Calculated properties

According to r2SCAN+rVV10, a gain peak (mostly the symmetric N-H stretch of weakly hydrogen-bonded NH2 bonded to Hf and Si) in the infrared difference spectrum (after less before, reacting groups only, field normal to the surface, 20 cm-1 line width) of the step N-H* + HfCl4 → N-HfCl3* + HCl on α-cristobalite SiO2(101) with 4.9 NH2 per nm² (1.6 nm² cell) (remark: such values missed their lab check in r2SCAN+rVV10; one of several forms of this termination; the product may have lower forms) has an ω_harm of 3372 1/cm.